{"formula": "BeCdSn2P4", "sg": "I-4", "xc": "r2SCAN", "shear modulus [GPa]": 41, "elastic modulus (E) [GPa]": 104}
{"formula": "Pr2ZnGe4", "sg": "No. 62", "xc": "PBEsol", "shear modulus [GPa]": 46, "elastic modulus (E) [GPa]": 116}
{"formula": "LaAuAl4Ge2", "sg": "No. 166", "xc": "r2SCAN", "shear modulus [GPa]": 52, "elastic modulus (E) [GPa]": 130}
{"formula": "Ba2CuO3", "sg": "No. 63", "xc": "r²SCAN+U", "shear modulus [GPa]": 39, "elastic modulus (E) [GPa]": 103}
{"formula": "Cr3Si4", "sg": "No. 139", "xc": "r2SCAN", "shear modulus [GPa]": 168, "elastic modulus (E) [GPa]": 402}
{"formula": "Ca3YCoHf5Ti6O28", "sg": "No. 1", "xc": "r²SCAN+rVV10", "shear modulus [GPa]": 100, "elastic modulus (E) [GPa]": 255}
{"formula": "SiSeS", "sg": "No. 24", "xc": "r2SCAN", "shear modulus [GPa]": 20, "elastic modulus (E) [GPa]": 47}
{"formula": "TiTaW2", "sg": "No. 225", "xc": "r2SCAN", "shear modulus [GPa]": 67, "elastic modulus (E) [GPa]": 184}